Calculated properties

monoclinic Y<sub>3</sub>Ni<sub>4</sub>Al<sub>2</sub> [No. 12], (010) facet, terminated by Y<sub>3</sub>Ni<sub>4</sub>Al<sub>2</sub> over Y<sub>3</sub>Ni<sub>4</sub>Al<sub>2</sub>; r²SCAN; change in distance of the outermost Al atoms from the slab midplane on relaxation -0.01 Å
orthorhombic Dy<sub>2</sub>Ni<sub>3</sub>B<sub>6</sub> [No. 65], (110) facet, terminated by 2 B over Dy; r²SCAN; work function φ 4.35 eV
rhombohedral GaAl<sub>7</sub>O<sub>12</sub> [No. 148], O vacancy (V<sub>O</sub>), 18f site at (0.0, 0.16, 0.25); r2SCAN with HSE06 band edges (remark: further charges may be stable); E(2-/-) - E<sub>VBM</sub> 7.28 eV; E<sub>CBM</sub> - E(2-/-) 0.13 eV
tetragonal LaBiCu<sub>2</sub>O<sub>2</sub>S<sub>2</sub> [No. 99], S vacancy (V<sub>S</sub>), 1a site at (0, 0, 0.51); DD-RSH-CAM (remark: further charges may be stable); E(0/2+) - E<sub>VBM</sub> 1.01 eV; E<sub>CBM</sub> - E(0/2+) 0.75 eV
monoclinic Mg<sub>4</sub>ZnO<sub>5</sub> [No. 12], Mg-site Al (Al<sub>Mg</sub>), most favourable growth environment for this defect, position 4i, (x, y, z) = (0.2, 0, 0.8); r2SCAN with HSE06 band edges; energy of formation for net charge +1 with the electron chemical potential at the VBM -2.52 eV; energy of formation for net charge 0 with the electron chemical potential at the VBM 2.85 eV
orthorhombic HfCrP [No. 62], copper dissolved at low concentration; r²SCAN (remark: it replaces P); solution energy referenced to the solute chemical potential at saturation 0.64 eV; misfit volume ΔV 4.3 Å³ per solute atom
Tb2Ti2O5S2 [I4/mmm], Mg on Tb's site, in the growth that favours it most; r2SCAN with HSE06 band edges (remark: further charges may be stable); energy of formation for net charge 0 with the electron chemical potential at the VBM 2.04 eV; energy of formation for net charge -1 with the electron chemical potential at the VBM 2.24 eV
monoclinic NaMoSbO<sub>5</sub> [No. 14], (100) facet, terminated by Sb over O; r²SCAN; calculated energy gap at the surface 3.59 eV